Computed values

Task: estimate the r²SCAN+rVV10 result for the etch step *Re + *O → ReO(g) (the Re is an adatom, and takes O from the terrace) on Re(0001) with a terrace O coverage of 1.0 nm⁻² (1.05 nm² cell) (remark: not checked against measurements).
Answer: activation barrier 1.66 eV and backward barrier from an intermediate 0.64 eV

Task: estimate the r²SCAN on r²SCAN+rVV10 geometries result for a surface Ga atom (bonded to 3 As, and to Cl of the adsorbate; 0.6 Å below the adsorbate-free surface's top heavy atom) beside intact adsorbed Cl2 on clean GaAs(110) surface (coverage 0.74 per nm²) (remark: at best metastable, as a reacted form is lower).
Answer: ground-state q_Bader(Ga) 0.78 e and final-state partial charge on Ga from Bader analysis, including the charge of the core hole 0.72 e

Task: estimate the HSE06 ΔSCF on r²SCAN geometries result for a Zn atom (with a share of the trapped electrons; neighbours O at 1.96 and 2.02 Å; H at 1.76 Å; nearest metal Zn at 2.51 Å; 1.71 Å from the defect) at an O vacancy with one H 2.7 Å away (charge -1; as H on metal; the missing O was bonded to 4 Zn; the metals nearest to the vacant site are Zn at 1.6 Å, Zn at 1.7 Å, Zn at 1.7 Å, Zn at 2.8 Å and Zn at 3.1 Å) in indium zinc oxide (amorphous, 1 In per 5 Zn) (remark: not checked against measurements; a learned potential made the glass; metals trap two of the electrons, and in HSE06 such forms are almost never as stable as charge +1; without the cell's charged background, about 0.2 eV higher per unit of positive charge).
Answer: Zn 2p XPS binding energy shift vs. the mean over Zn atoms in the defect-free film 0.43 eV

Task: estimate the r²SCAN+rVV10 result for bare Ta(110) following chlorine adsorption, 1.1 × 10¹⁴ cm⁻² Cl added (0.92 nm² cell) (remark: this method missed its lab check on level shifts).
Answer: WF 4.77 eV and Δφ vs. the unmodified surface -0.17 eV

Q: What does DD-r²SCAN give for C on O's site next to Si on Hf's site in monoclinic HfO2 in P21/c (on the O site with 4 Hf neighbours at a mean 2.20 Å, net spin 0 μB at charge +2 and 1 μB at charge +1, in a metastable form at charge +2) (remark: it has rearranged away from the named sites; one charge is never the lowest (negative U))?
A: The trap level Et − Ev (+2/+1) is 2.71 eV and the trap depth Ec − Et (+2/+1) is 3.87 eV.

Task: estimate the DD-PBE0 on HSE06 geometries result for C on N's site next to P on Si's site in Si2N2O in Cmc21 (charge -1, spin 1/2, about C1 symmetry, nucleus: O with 2 Si at 1.60 to 1.62 Å, 3.87 Å from the atom with the most spin) (remark: this charge is never the stable one).
Answer: ¹⁷O isotropic hyperfine coupling constant -6.36 MHz, anisotropic ¹⁷O hyperfine coupling constant b (A∥ = a + 2b) -0.58 MHz, eQV_zz/h at the ¹⁷O nucleus -5.25 MHz and ∫(ρ↑ − ρ↓) dV over the atom's Voronoi cell 0.006 electrons

Q: What does HISS give for a vacant O site with NH introduced, near the interface of amorphous HfO2 on amorphous SiO2 (0.3 Å into the amorphous HfO2 from interface 1) (remark: one site in one model; shallow levels aren't counted; includes a wider rearrangement of the stack)?
A: The stable charge state at the VBM of amorphous HfO2 is 2 e and the stable charge state at the CBM of amorphous HfO2 is -2 e.

Q: What does HSE06+D3(BJ) give for the H interstitial near the amorphous HfO2/monolayer WSe2 interface (0.3 Å into the monolayer WSe2 from interface 2, bonded to 1 O at charge +1, bonded to 1 Se at charge -1) (remark: one site in one model; shallow levels aren't counted; includes a wider rearrangement of the stack; the defect moves or rebonds away from this site; its depth differs with its charge)?
A: The stable charge state across the band gap of monolayer WSe2 is 1 e.

Q: What does r²SCAN-D4/SMD//B3LYP-D4 give for the ZrF3-NHZr(OH)3 + HF/H3O⁺ reaction (aq, Zr–N cleavage, cluster model of oxidized Zr nitride surface) (3 further explicit waters, etchant at 1 mol/L, its parts already together, a path on which the metal first binds the new group) (remark: this method missed its lab check; includes the metal's uptake of water; the metal may hold too few waters; forms with a further bridge, which can be much lower, were left out)?
A: The ΔG_TS2 relative to the free reactants (Zr-N breaking, T = 25 °C) is -178.6 kJ mol⁻¹ and the relative Gibbs energy of the post-reaction complex (25 °C, separated reactants as zero) is -293.4 kJ mol⁻¹.

Q: What does transition-state theory with Eckart tunneling on r²SCAN-D4//ωB97X-D3(BJ) give for the gas-phase protolysis Ga(C2H5)(CH3O)2 + CH3OH → Ga(CH3O)3 + C2H6 (remark: the same calculation in ωB97M-V missed its lab check on rates)?
A: The log₁₀[k∞(100 °C)/(cm³ molec⁻¹ s⁻¹)] is -20.7, the log₁₀[k∞(200 °C)/(cm³ molec⁻¹ s⁻¹)] is -19.5, the log₁₀[k∞(300 °C)/(cm³ molec⁻¹ s⁻¹)] is -18.7 and the log₁₀[k∞(400 °C)/(cm³ molec⁻¹ s⁻¹)] is -18.0.

Task: estimate the r²SCAN+rVV10 result for the etch step F(g) → F (on the site's own Si), with the surface's Si-Si parted (the first reaction of F• near the Si-Si dimer bond of (*Si)2(*SiF)SiF; biaxially strained by -2%) on fluorine-passivated Si(100)-2×1 surface with one fluorine atom on each dimer atom (1.14 nm² cell).
Answer: Δμz per cell (surface with adsorbed products − initial surface, z pointing out of the surface) -0.04 e Å

Task: estimate the r2SCAN result for an O atom (bonded to 1 In and 2 Ga; 2.75 Å from the defect) at interstitial H (charge +1; as a hydroxyl; nearest metals Ga at 2.2 Å, Ga at 2.5 Å, In at 2.6 Å, Ga at 2.8 Å and Ga at 3.0 Å) in indium gallium oxide (amorphous, 1 In per 5 Ga) (remark: such values missed their lab check; a learned potential made the glass).
Answer: ¹⁷O quadrupole coupling constant (C_Q) -1.58 MHz and EFG asymmetry parameter η 0.53

Q: What does r²SCAN+rVV10 give for the etch step (*P)2(*PH)GaF → the surface without it + GaF(g) (GaF leaving; once the site has reacted with 1 HF) on bare GaP(110) (1.25 nm² cell) (remark: not checked against measurements)?
A: The ΔE to the separated products is 3.17 eV and the reaction energy of the product desorption step is 1.18 eV.

Task: estimate the PBE0-D3(BJ)//ωB97X-D3(BJ) result for the gas-phase dissociative electron attachment e⁻ + MnCp(CO)2(N2) → MnCp(CO)2⁻ + N2 (remark: not checked against measurements; the double hybrid and the other functionals disagree).
Answer: reaction threshold energy from thermochemistry at 0 K -0.43 eV

Q: What does LDA give for perovskite BaZrO3 with 1 La for Ba and 1 N for O in 8 formula units (lowest arrangement found, stress-free, space group P1, pseudocubic axes a ≤ b ≤ c) (remark: the same calculation in PBEsol on the r2SCAN+rVV10 structure missed its lab check)?
A: The clamped-ion permittivity ε∞,a is 5.08, the high-frequency relative permittivity ε∞ in the b direction is 5.08 and the high-frequency dielectric constant along c is 5.34.

Q: What does r2SCAN give for an O atom (bonded to 3 In and 1 Ga; 3.22 Å from the defect) at an O vacancy (charge +2; the missing O was bonded to 3 In and 1 Ga; nearest metals In at 2.1 Å, Ga at 2.4 Å, In at 2.5 Å, In at 2.7 Å and Ga at 3.3 Å) in amorphous In-Ga oxide (In:Ga = 3:1) (remark: such values missed their lab check; a learned potential made the glass)?
A: The ¹⁷O quadrupole coupling constant (C_Q) is -1.46 MHz and the EFG asymmetry parameter η is 0.88.

Task: estimate the HSE06 result for an O atom (bonded to 2 Si at 1.60 to 1.62 Å with an angle of 153°; 3.3 Å from the defect's centre; 3.0 Å into the amorphous SiO2 from the interface at the Ga face (0001) of GaN) at a Ga dangling bond (backed by three N) with added F (charge 0; at the interface at the Ga face (0001) of GaN) in a stack of SiO2 on the polar faces of GaN (remark: one small model of the interface).
Answer: ground-state O partial charge from intrinsic atomic orbitals -0.91 e

Task: estimate the PBEsol on HSE06 geometries result for a complex of a substitutional As atom and a vacancy in alpha-germanium (at the measured lattice, charge 0, spin 1/2, about Cs symmetry, nucleus: Ge with 4 Ge at 2.45 to 2.46 Å, 4.18 Å from the atom with the most spin) (remark: probably depends on the cell's size; sensitive to the k-mesh).
Answer: ∫(ρ↑ − ρ↓) dV over the atom's Voronoi cell 0.027 electrons

Q: What does optB88-vdW//rev-vdW-DF2 give for the reaction Cu(hfac)(cod)* → Cu(cyclo[CH2CH2CHCHCH2CHCHCH])(hfac)* + H* on Al-terminated θ-CuAl2(001) precovered with 21.9 Cu per nm² (1.83 nm² cell, cod: 1,5-cyclooctadiene, hfac: hexafluoroacetylacetonate) (remark: the same calculation in rev-vdW-DF2 missed its lab check on clean surfaces' barriers; the barrier may be far too high, as the path may not begin at the reactant's lowest pose; counts from the reactant's rearranged layer; the top may be too high, as its layer is in a higher form than the reactant's; the layer is metastable; it binds differently on the clean surface)?
A: The change in transition-state energy from the clean surface, with both energies relative to the gas is 1.08 eV.

Q: What does LAK on r²SCAN geometries give for an In atom (bonded to 5 O at 2.09 to 2.24 Å) in a-InGaZnO (In:Ga:Zn = 2:3:1) (defect-free, quenched sample 8) (remark: such values missed their lab check, which had only other elements; a learned potential made the glass)?
A: The ¹¹⁵In C_Q is 166 MHz.

Q: What does r²SCAN+rVV10//rev-vdW-DF2 give for the reaction Ir(hfac)(CO)2* + O* → Ir(CO)2* + CF3C(O)2CHC(CF3)O* on Ir(211) precovered with 5.5 O per nm² (1.82 nm² cell, hfac: hexafluoroacetylacetonate) (remark: the same calculation in rev-vdW-DF2 missed its lab check on clean surfaces' barriers; the layer rearranges into a higher form than its reference, and a lower one may exist; the barrier may be too high, as the path starts above the reactants' lowest state; the search may have missed a lower arrangement of the layer; the barrier may be too low, as DFT didn't follow the whole path; DFT didn't follow the whole path)?
A: The barrier height from the separately adsorbed reactants is 1.36 eV.

Q: What does r2SCAN give for Mg on Al's site next to Zn on Al's site in α-Al2O3 in R-3c (in its lowest form at each charge) (remark: the supercell may bias an open shell's anisotropy; not checked against measurements)?
A: The lowest eigenvalue of the elastic dipole tensor in charge state 0 (positive for lattice expansion) is 11.4 eV, the middle principal value of the elastic dipole tensor Pij at q = 0 (positive = expands the crystal) is 13.2 eV and the largest eigenvalue of the defect force-dipole tensor at charge 0 (positive when the defect expands the lattice) is 14.2 eV.

Q: What does PBE0-D3(BJ)//ωB97X-D3(BJ) give for the gas-phase ion-pair formation e⁻ + Sc(NH2)(OEt)2 → Sc(NH2)(OEt)⁺ + OEt⁻ + e⁻ (remark: not checked against measurements)?
A: The reaction threshold energy from thermochemistry at 0 K is 8.96 eV.

Q: What does r²SCAN+rVV10 give for SiBr4 adsorbed at the bare (100) face of cubic TaN, distorted (coverage 0.65 per nm², reacted: split into SiBr2 (on N and Ta) and 2 × Br (on Ta), 2 Br-Si bonds opened) (remark: this method missed its lab check; the thin slab distorts; the surface is metastable, as it has a lower form; other products may be lower)?
A: The reactive adsorption energy relative to the gas-phase molecule (negative = exothermic) is -4.98 eV.